cubic SnTiO3 (Pm-3m), on the lattice of PbTiO3
functional: PBEsol
mean NN distance: 2.121 Å
average Sn-site bond length (12 nearest neighbors): 2.771 Å

Ru₂FeV (Fm-3m), on the lattice of Ru2FeSn
functional: PBEsol
mean NN distance: 2.662 Å
average V-site bond length (8 nearest neighbors): 2.662 Å

nickel oxide (NiO), nanosheet, on the lattice of SnO
functional: PBE
mean NN distance: 1.925 Å
thickness excluding van der Waals radii: 0.004 Å
average Ni-site bond length (4 nearest neighbors): 1.925 Å

In₄GaAs₅ (Imm2), +1.5% shear strain between [010] and [100]
functional: r2SCAN
mean NN distance: 2.570 Å
minimum first-shell distance around Ga: 2.463 Å
largest Ga–ligand distance in the first coordination shell: 2.521 Å

NbTaN₂ (P-3m1), on the lattice of HfTaN2
functional: PBEsol
mean NN distance: 2.241 Å
average Nb-site bond length (6 nearest neighbors): 2.269 Å

wurtzite aluminum phosphide (P6₃mc), +3% uniaxial strain along [11-20], other dimensions held
functional: PBEsol
mean NN distance: 2.383 Å
minimum first-shell distance around P: 2.383 Å
largest P–ligand distance in the first coordination shell: 2.399 Å

KNaGa2Te4 (I422), +2% uniaxial strain along [110], other dimensions held
functional: PBEsol
mean NN distance: 2.845 Å
minimum first-shell distance around Ga: 2.651 Å
largest Ga–ligand distance in the first coordination shell: 2.658 Å

MnB₂VO₆ (R-3), +2.25% shear strain between [11-20] and [1-100]
functional: PBEsol
mean NN distance: 1.508 Å
minimum first-shell distance around B: 1.381 Å
largest B–ligand distance in the first coordination shell: 1.386 Å

ZnI₂O₆ (P2₁), +1.5% biaxial strain in the (001) plane, other dimensions held
functional: r2SCAN
mean NN distance: 1.846 Å
minimum first-shell distance around O: 1.819 Å
largest O–ligand distance in the first coordination shell: 2.084 Å

AgCu₃Au₂Sn₂ (Amm2), on the lattice of AgCu3Ni2Sn2
functional: PBE
mean NN distance: 2.706 Å
average Au-site bond length (12 nearest neighbors): 2.757 Å

IrCuAl2 (Cmme), +2.4% biaxial strain in the (010) plane, other dimensions held
functional: PBEsol
mean NN distance: 2.572 Å
minimum first-shell distance around Ir: 2.582 Å
largest Ir–ligand distance in the first coordination shell: 3.236 Å

Ni₃Sn₂Sb₂ (Cm), +2% biaxial strain in the (001) plane, other dimensions held
functional: LDA
mean NN distance: 2.579 Å
minimum first-shell distance around Sn: 2.538 Å
largest Sn–ligand distance in the first coordination shell: 3.001 Å

Ti₂CuAl (P4/mmm), on the lattice of Pt2CuAl
functional: PBE
mean NN distance: 2.671 Å
average Ti-site bond length (12 nearest neighbors): 2.724 Å

Ba₂SrTi₃O₉ (Amm2), +2.4% biaxial strain in the (001) plane, other dimensions held
functional: PBEsol
mean NN distance: 2.062 Å
minimum first-shell distance around Sr: 2.608 Å
largest Sr–ligand distance in the first coordination shell: 2.901 Å

Sr₂PdTeO₆ (I4/m), on the lattice of Sr2NiTeO6
functional: PBEsol
mean NN distance: 2.072 Å
average Pd-site bond length (6 nearest neighbors): 2.057 Å

BiSb₃Te₆, nanosheet
functional: PBEsol
mean NN distance: 3.010 Å
thickness excluding van der Waals radii: 7.408 Å
a: 4.264 Å
unit cell dimension b: 7.394 Å
mean distance between the Te site and its first-shell neighbors: 3.080 Å

α-sodium hydroxide (Cmcm), +1.8% shear strain between [100] and [010]
functional: PBE
mean NN distance: 1.426 Å
minimum first-shell distance around O: 0.973 Å
largest O–ligand distance in the first coordination shell: 0.973 Å

InS (C2/m), +3% biaxial strain in the (010) plane, other dimensions held
functional: PBE+D3(BJ)
mean NN distance: 2.594 Å
minimum first-shell distance around In: 2.594 Å
largest In–ligand distance in the first coordination shell: 2.854 Å

W₃GaN (Pm-3m), -3.6% uniaxial strain along [001], other dimensions held
functional: PBEsol
mean NN distance: 2.171 Å
minimum first-shell distance around N: 1.968 Å
largest N–ligand distance in the first coordination shell: 2.042 Å

Ta₂WMoAl₁₂ (Pmmm), +3% shear strain between [001] and [010]
functional: PBEsol
mean NN distance: 2.693 Å
minimum first-shell distance around W: 2.694 Å
largest W–ligand distance in the first coordination shell: 2.857 Å

cubic Laves phase ScAl₂, +4.5% biaxial strain in the (001) plane, other dimensions held
functional: PBEsol
mean NN distance: 2.863 Å
minimum first-shell distance around Sc: 3.147 Å
largest Sc–ligand distance in the first coordination shell: 3.358 Å

CrAl5 (P6322), +1.5% biaxial strain in the (0001) plane, other dimensions held
functional: PBE
mean NN distance: 2.726 Å
minimum first-shell distance around Cr: 2.719 Å
largest Cr–ligand distance in the first coordination shell: 2.830 Å

VWO₅ (I4mm), on the lattice of IrWO5
functional: PBEsol
mean NN distance: 1.844 Å
average V-site bond length (5 nearest neighbors): 1.860 Å

thortveitite-type indium germanate, +1.6% uniaxial strain along [100], other dimensions held
functional: PBE
mean NN distance: 1.842 Å
minimum first-shell distance around In: 2.157 Å
largest In–ligand distance in the first coordination shell: 2.283 Å

M'-yttrium tantalate, +2.4% biaxial strain in the (010) plane, other dimensions held
functional: PBEsol
mean NN distance: 2.000 Å
minimum first-shell distance around Ta: 1.888 Å
largest Ta–ligand distance in the first coordination shell: 2.208 Å

ZrTiN₂I₂ (Pmm2), -2.4% uniaxial strain along [100], other dimensions held
functional: PBE+D3(BJ)
mean NN distance: 2.322 Å
minimum first-shell distance around I: 2.805 Å
largest I–ligand distance in the first coordination shell: 3.176 Å

27R-silicon carbide (R3m), +3.6% uniaxial strain along [1-100], other dimensions held
functional: PBEsol
mean NN distance: 1.899 Å
minimum first-shell distance around Si: 1.896 Å
largest Si–ligand distance in the first coordination shell: 1.930 Å

WSeTe (P6₃mc), +1.5% biaxial strain in the (0001) plane, other dimensions held
functional: PBE+D3(BJ)
mean NN distance: 2.613 Å
minimum first-shell distance around W: 2.557 Å
largest W–ligand distance in the first coordination shell: 2.725 Å

NbW₂MoSe₈ (P3m1), -3.6% biaxial strain in the (0001) plane, other dimensions held
functional: PBE+D3(BJ)
mean NN distance: 2.526 Å
minimum first-shell distance around Mo: 2.510 Å
largest Mo–ligand distance in the first coordination shell: 2.510 Å

W₂Ti₂SeSTe₆ (Pm), +1.5% biaxial strain in the (001) plane, other dimensions held
functional: rev-vdW-DF2
mean NN distance: 2.626 Å
minimum first-shell distance around Te: 2.747 Å
largest Te–ligand distance in the first coordination shell: 2.818 Å

NbMoS2Se2 (P-6m2), +3% biaxial strain in the (0001) plane, other dimensions held
functional: PBE+D3(BJ)
mean NN distance: 2.519 Å
minimum first-shell distance around S: 2.488 Å
largest S–ligand distance in the first coordination shell: 2.488 Å

vanadium(III) bromide (VBr₃), nanosheet, +1.5% biaxial strain in its plane
functional: PBEsol
mean NN distance: 2.515 Å
thickness excluding van der Waals radii: 2.878 Å
minimum first-shell distance around V: 2.515 Å
largest V–ligand distance in the first coordination shell: 2.515 Å